DFT results

crystal; symmetry; system; functional; result
ordered Zr0.5Ti0.5Cl4; P2, monoclinic; 1 + 1 superlattice; PBE+D3(BJ); "mean Ti–neighbor distance (6 nearest neighbors) 2.381 Å; mean Zr–neighbor distance (6 nearest neighbors) 2.491 Å"
TiCl4; P2/c, monoclinic; -; PBE+D3(BJ); mean Ti–neighbor distance (6 nearest neighbors) 2.373 Å